According to BLYP, a (110) surface slab of ordered Zr₀.₅Ti₀.₅O₂ (~7 Å thick ({100} of the parent tetragonal lattice)) has an electron affinity of 4.76 eV.

According to r²SCAN+SOC, a cubic Pd₃In(311) slab in Pm-3m, #221 (4.8 Å slab) (remark: doubtful: it includes the strain energy of another functional's geometry) has a surface energy of 1.50 J/m2.

According to r2SCAN, a neutral As vacancy in zircon-type ScAsO4 in I41/amd (36-atom cell, from the pure elements) has a formation energy of 8.84 eV.

According to HSE06, the point defect Ni_Zn in ilmenite-type zinc metatitanate in R-3, #148 (25% Ni doping) has a lattice constant a of 5.056 Å, a lattice constant c of 13.88 Å, a mean distance from the doped site to its 6 nearest neighbours of 2.089 Å and a change in volume per atom of -0.690 %.

According to r2SCAN, a (100) surface slab of AuIn₈Bi₂ (slab thickness of about 8 Å, indexed in the ordered cell, In atoms nearest the surface replaced with Ag) (remark: doubtful) has a density of states within about 0.2 eV of the Fermi level of 0.469 states/eV per atom.

At the PBEsol level, orthorhombic ZrSb in Cmcm, #63 shows a calculated band gap of 0.00 eV.

At the LDA level, an orthorhombic ZnAlNO(100) slab in Pca2₁, #29 (5.5 Å slab) shows an ionization energy of 5.68 eV.

According to PBEsol, the neutral point defect Fe_Ir in tetragonal Fe₇Ir in I4/mmm, #139 (simulation box of 32 atoms) has a mean outward shift of the defect site's first shell of neighbours of -0.051 Å and a largest shift of a host atom of 0.052 Å.

According to r2SCAN, the point defect Pd_Ru in rutile ruthenium oxide (sublattice concentration 1/8) has a lattice constant a of 4.493 Å, a lattice constant c of 3.107 Å, a mean distance from the doped site to its 6 nearest neighbours of 2.038 Å and a change in volume per atom of 0.601 %.

According to optPBE-vdW, the neutral point defect Oᵢ in monoclinic Ge₃As₂P in C2/m, #12 (36-atom simulation cell, with respect to the elemental phases) (remark: doubtful: it includes the strain energy of another functional's geometry) has a formation energy of -1.94 eV.

At the PBEsol level, the neutral point defect v_B (site 3 of 8) in monoclinic Fe₅Co₃B₈ in Pm, #6 (simulation box of 32 atoms) shows a density of states within about 0.4 eV of the Fermi level of 0.691 states/eV per atom, a spin polarisation near the Fermi level of -55.19 %, a net spin moment of the cell of 13.62 μB and a largest spin moment on one atom of 1.662 μB.

At the HSE06 level, a triclinic SnHgS₂(010) slab in P-1, #2 (10.4 Å slab) shows a calculated band gap of 0.00 eV.

According to HSE06, the point defect Cu_Mg (site 2 of 2) in trigonal Mg₃Sc₉O₂ in P-3m1, #164 (sublattice concentration 1/6) (remark: doubtful: it includes the strain energy of another functional's geometry) has a substitution energy of -0.12 eV.

At the PET-MAD-S 1.6 (machine-learned potential) level, monoclinic ordered Mo₂As₂.₅P₀.₅ in Cm, #8 shows a formation energy of -0.29 eV/atom.

According to PBEsol, Sr substituting for Ba in Ba2AuSb in P4/mmm (12.5% Sr) has a density of states within about 0.4 eV of the Fermi level of 0.394 states/eV per atom.

At the PBEsol level, an orthorhombic Ti₃B₄(010) slab in Immm, #71 (8.1 Å slab) shows a density of states within about 0.2 eV of the Fermi level of 0.643 states/eV per atom.